- amorphous InGaZnO4 of low density (4.75 g/cm³), O atom (bonded to 2 In and 1 Ga; to 2 In and 1 Zn without the defect; 2.35 Å from the defect) at an O vacancy holding one H (charge +1; as H on metal; the missing O was bonded to 2 In and 1 Ga; nearest metals Ga at 1.9 Å, In at 2.4 Å, In at 2.9 Å, Zn at 3.3 Å and Zn at 4.0 Å): LAK on r2SCAN geometries (remark: such values missed their lab check; a learned potential made the glass) C_Q(¹⁷O) 5.37 MHz